Simulation summary

* MnPt2Sn4 [R-3m]: r²SCAN electronic DOS in a window of about ±0.4 eV centered on the Fermi energy 0.324 states/eV per atom, spin polarisation in the vicinity of the Fermi level 3.56 %, maximum spin magnetic moment on a single atom 4.050 μ_B
* MoPd2Au2 [P-3m1], neutral O interstitial, 35-atom cell: LDA electronic DOS in a window of about ±0.4 eV centered on the Fermi energy 0.701 states/eV per atom
* V3Cr2Al2 [R-3m], neutral Cr vacancy, 28-atom cell: r²SCAN (remark: doubtful) electronic DOS in a window of about ±0.4 eV centered on the Fermi energy 0.616 states/eV per atom, spin polarisation in the vicinity of the Fermi level 11.96 %, total magnetic moment per cell 2.168 μ_B, maximum spin magnetic moment on a single atom 2.351 μ_B
* VCuGa2 [P4/mmm], Cu-site Pd, on 1 of 8 sublattice sites: r²SCAN electronic DOS in a window of about ±0.4 eV centered on the Fermi energy 0.373 states/eV per atom
* TiN, Ti-site Ni, on 1 of 16 sublattice sites: LDA electronic DOS in a window of about ±0.4 eV centered on the Fermi energy 0.473 states/eV per atom, spin polarisation in the vicinity of the Fermi level -10.54 %, total magnetic moment per cell 1.346 μ_B, maximum spin magnetic moment on a single atom 0.910 μ_B
* Ba2Au2Al6Si3 [I4mm], neutral Si monovacancy (site 2 of 3), calculated in a cell of 26 atoms: r²SCAN electronic DOS in a window of about ±0.4 eV centered on the Fermi energy 0.258 states/eV per atom
* Sr2Pd4Ga3Al [P-4m2], neutral Sr vacancy, 40-atom cell: rev-vdW-DF2 electronic DOS in a window of about ±0.4 eV centered on the Fermi energy 0.512 states/eV per atom
* MnCo4Te6 [R-3]: r²SCAN (remark: not the ground state) electronic DOS in a window of about ±0.4 eV centered on the Fermi energy 0.421 states/eV per atom, spin polarisation in the vicinity of the Fermi level 40.25 %, maximum spin magnetic moment on a single atom 4.020 μ_B